First-principles data

DFT-r2SCAN run on HfCrSi2C4 in P3m1 finished: lowest zone-centre optic mode frequency (negative when imaginary) = 53.74 cm⁻¹